amorphous SiO₂ film surface with an areal OH density of 4.1/nm², reaction O-H* + Ru(chd)(CO)3 → O-Ru(CO)3(chd·H)* (Ru(chd)(CO)3 = tricarbonyl(1,3-cyclohexadiene)ruthenium), lateral cell area: 1.45 nm² by HSE06-D3(BJ)//r²SCAN+rVV10 (remark: r2SCAN+rVV10 missed its lab check on barriers; an approximate top, which may be no true saddle; one patch of a glass that a learned potential made; the slab has a lower form) -> activation energy from the adsorbed state 0.91 eV, apparent barrier (transition state vs. separated reactants) -0.14 eV